Computed values

crystal & symmetry & case & theory & theoretical band gap [eV] & experiment \\
\hline
Bi8In4Nb3ReO28 & P1 & - & hybrid DFT (HSE06) & 1.6 & - \\
Ba3H2As4O14 & C2/c, #15 & - & hybrid DFT (HSE06) & 5.7 & - \\
GaAl4Sb5 & Imm2, #44 & - & hybrid DFT (HSE06) & 1.6 & Al0.8Ga0.2Sb (alloy, F-43m): band gap = 1.49 eV (300 K, cast ingot, p-type 8.6e17 to 2.8e18 cm-3, optical) \\
thallium carbodiimide & P-1, #2 & - & DD-RSH-CAM with spin-orbit coupling & 2.2 & - \\
ZnScGaO4 & R3m, #160 & - & hybrid DFT (HSE06) & 4.2 & - \\
MgGa2SnN4 & I-42m & - & hybrid DFT (HSE06) & 2.4 & - \\
La4ScTe5 & R-3m, #166 & - & DFT (r2SCAN) & 0.0 & - \\
La3ScO6 & R-3, #148 & - & an optimally tuned hybrid with spin-orbit coupling & 6.3 & - \\
Rh3InSnSe2 & R-3m, #166 & - & hybrid DFT (HSE06) & 0.3 & - \\
LaGe2 & P6/mmm & no spin & DFT (r2SCAN) & 0.0 & LaGe2 (phase not stated): band gap = 0 eV (a metal, no gap) \\
MgHgCd2Se4 & I-42m & - & DD-r2SCANH with spin-orbit coupling & 1.8 & - \\
MgGa2SnAs4 & I-42m, #121 & - & DFT (r2SCAN) & 0.8 & - \\
Li5Ti3O8 & R-3m, #166 & - & DFT (r2SCAN) & 0.0 & - \\
Nb7Fe6 & R-3m & - & DFT (r2SCAN) & 0.0 & - \\
AsTeS2 & P1, #1 & - & hybrid DFT (HSE06) & 1.6 & - \\
TaVC & P2/m & - & DFT (r2SCAN) & 0.0 & - \\